## NbO-type NW
r2SCAN results
states at the Fermi level: 0.26 per eV per atom

## Ca2Au6Sn3 (P-62m)
r2SCAN results
permittivity at 633 nm (ε1): -9.7
permittivity at 633 nm (ε2): 18

## AgLaTe2 (P2/m)
r²SCAN+rVV10 results
nearest neighbours (Ag–Te): 2.81 Å
nearest neighbours (La–Te): 3.18 Å

## MgMn2Sc6 (Immm)
r2SCAN results
states at the Fermi level: 0.96 per eV per atom

## AgIrPt2 (R-3m)
r2SCAN results
states at Fermi level with spin-orbit coupling: 0.82 per eV per atom

## Nb4Ta3W4 (C2/m)
r2SCAN results
width of hyperbolic range: 0.00 eV
mean interband ε2 from 800 to 2500 nm: 28

## P2TiY (R-3m)
r2SCAN results
absorption of a small sphere in water (400 to 700 nm): 14 μm²/μm³
absorption of a small sphere in water (700 to 1350 nm): 9.2 μm²/μm³

## CoAl2Cl8 (C2/c)
r²SCAN+U+rVV10 results
hole mass (at 7° from the normal to the ab plane): 4.2 m_e
hole mass (along b): 6.5 m_e
hole mass (at 7° from a): 11 m_e

## HfPt5As (P4/mmm)
r2SCAN results
interband ε2 (0.5 eV): 75
interband ε2 (0.75 eV): 43
interband ε2 (1 eV): 29
interband ε2 (1.25 eV): 22
interband ε2 (1.5 eV): 24
interband ε2 (2 eV): 26

## AuGaZn2 (P21/m)
r2SCAN results
resistivity times mean free path along worst axis: 13.6 ×10⁻¹⁶ Ω m²

## Hf5Al2C3 (R-3m)
r2SCAN results
permittivity at 633 nm (ε1): 0.62
permittivity at 633 nm (ε2): 18

## Sr2Rh5Bi4 (Fmmm)
r2SCAN results
mean Bader basin volume (Sr): 20.7 Å³
mean Bader basin volume (Rh): 23.4 Å³
mean Bader basin volume (Bi): 26.0 Å³